Simulation summary

compound & space group & system & functional & remark & energy of substitution [eV] \\
\hline
AlMg$_2$NaS$_4$ & I$\bar{4}$2m & Si atom occupying an Al lattice site, 1 in 8 & HSE & - & 3.55 \\
rock-salt CrN & Fm-3m & Pt substituting for Cr, 1 in 16 & r2SCAN+rVV10 & not the ground state & 4.15 \\